Calculated properties

1. ThCoPb in P-62m: r2SCAN+rVV10 ΔHf -0.3 eV/atom
2. rhombohedral TaSiC₂ in R3m: r2SCAN+rVV10 (remark: doubtful: it includes the strain energy of another functional's geometry) ΔHf 0.0 eV/atom
3. tetragonal Sb₂Sr₂CdFe₂O₈ in I4/mmm: optB88-vdW (remark: doubtful: it includes the strain energy of another functional's geometry) ΔHf -1.8 eV/atom
4. Sn4S7Se in R3m: SevenNet-l3i5 (machine-learned potential) ΔHf -0.4 eV/atom
5. hexagonal Tb₂Ni₁₂P₇ in P-6: GGA-PBE ΔHf -0.8 eV/atom
6. ThGa12 in Fm-3m: r²SCAN ΔHf 0.0 eV/atom
7. cubic cadmium phosphide in Pn-3m: LDA ΔHf 0.2 eV/atom; vs experiment: Cd3P2 (P42/nmc): formation enthalpy -113 kJ/mol (298 K)
8. trigonal GeBi₃SbSe₇ in P3m1: rVV10 ΔHf -0.3 eV/atom
9. cubic CuGa in Pm-3m: GGA-PBEsol ΔHf 0.0 eV/atom
10. Pb5Ge11 in P3m1: GGA-PBEsol ΔHf 0.3 eV/atom
11. trigonal InCuSnBi in P3m1: MACE-MPA-0 (machine-learned potential) ΔHf 0.1 eV/atom
12. monoclinic Li₆Hf₂S₇ in C2/c: r2SCAN+rVV10 (remark: doubtful: it includes the strain energy of another functional's geometry) ΔHf -1.7 eV/atom
13. orthorhombic TlCuO in Cmcm: GGA-PBEsol ΔHf -0.5 eV/atom
14. TaSnSe₂S₂, 2D form: PET-OMat-S (machine-learned potential) ΔHf -0.6 eV/atom
15. tetragonal ordered AlP₀.₄As₀.₄Sb₀.₂ in I-4m2: GGA-PBE (remark: doubtful: it includes the strain energy of another functional's geometry) ΔHf -0.4 eV/atom
16. hexagonal MoReSe₄ in P-6m2: LDA (remark: doubtful) ΔHf -0.4 eV/atom
17. orthorhombic LaGdCuO₄ in Cmmm: GGA-PBEsol ΔHf -2.7 eV/atom
18. orthorhombic NaSmCo₆Sn₄ in Imm2: GGA-PBE ΔHf 0.0 eV/atom
19. monoclinic NbW₄Ge₃Si₇ in Cm: PET-OMat-S (machine-learned potential) ΔHf -0.2 eV/atom
20. rhombohedral K₄PBr in R-3m: PET-OMAD-S (machine-learned potential) ΔHf -0.7 eV/atom
21. orthorhombic ordered Sn₀.₅Ge₀.₅Te in Pmn2₁: LDA (remark: doubtful: it includes the strain energy of another functional's geometry) ΔHf -0.1 eV/atom
22. monoclinic ordered PdNiSi₀.₅Ge₁.₅ in Pm: GGA-PBEsol ΔHf -0.5 eV/atom
23. NaLiO2 in P3m1: SevenNet-l3i5 (machine-learned potential) ΔHf -1.2 eV/atom
24. orthorhombic silver aluminium telluride in Amm2: PBE+D3 ΔHf -0.1 eV/atom
25. trigonal ZrSi₂Ge₃ in P3m1: GGA-PBEsol ΔHf 0.2 eV/atom
26. hexagonal tin(II) selenide in P6₃/mmc: MACE-MPA-0 (machine-learned potential) (remark: doubtful: it includes the strain energy of another functional's geometry) ΔHf -0.4 eV/atom; vs experiment: SnSe (Pnma): formation enthalpy -0.466 eV/atom (298 K)
27. trigonal ordered Zr₅Al₀.₅Ga₀.₅Pb₃ in P-31m: GGA-PBEsol ΔHf -0.5 eV/atom
28. Bi6TeSe5 in P3m1: LDA (remark: doubtful: it includes the strain energy of another functional's geometry) ΔHf -0.3 eV/atom
29. Y3SiF5 in P-62m: PET-MAD-S 1.6 (machine-learned potential) ΔHf -3.3 eV/atom
30. trigonal ScInGa₂O₆ in P-3m1: revTPSS (remark: doubtful: it includes the strain energy of another functional's geometry) ΔHf -2.2 eV/atom
31. rhombohedral ordered Al₀.₅InGa₀.₅O₃ in R3: GGA-PBE ΔHf -1.9 eV/atom
32. monoclinic AuAsP₂Se₇ in C2: GGA-PBEsol ΔHf 0.1 eV/atom